Task: estimate the HISS result for a (112̄0)-oriented MoNiCu surface (P6̄m2, No. 187) (10.2 Å thick film) (remark: doubtful: it includes the strain energy of another functional's geometry).
Answer: surface energy 2.73 J/m²

Task: estimate the r2SCAN result for a (110)-oriented MgHfPtZn surface (F4̄3m, No. 216) (4.5 Å thick film).
Answer: surface energy 1.47 J/m²

Q: What does PET-OMat-S (machine-learned potential) give for a (110)-oriented Ba₂Zn surface (I4/mmm, No. 139) (8.6 Å thick film)?
A: The surface energy is 0.27 J/m².

Task: estimate the SevenNet-l3i5+D3(BJ) (machine-learned potential) result for a (100)-oriented BaMgAsF surface (P4/nmm, No. 129) (6.5 Å thick film).
Answer: surface energy 0.86 J/m²